Computed values

orthorhombic AsTaTe4 (Cmmm) | MACE-MPA-0 (machine-learned potential) | volume 30.4 Å^3/atom
tetragonal Pb3Zr3In2N2 (P-4m2) | LDA (remark: doubtful: it includes the strain energy of another functional's geometry) | formation energy from the elements -0.39 eV per atom
monoclinic TiTa2W3 (P2/m), +1.2% biaxial strain in the (100) plane | optB88-vdW | electronic DOS in a window of about ±0.2 eV centered on the Fermi energy 1.032 states/eV per atom | strain energy Es 5.077 meV atom⁻¹ | mean in-plane stress (negative in compression) 3.802 GPa
CoIrNi2Si4 (Pm) | PW91 | formation energy from the elements -0.53 eV per atom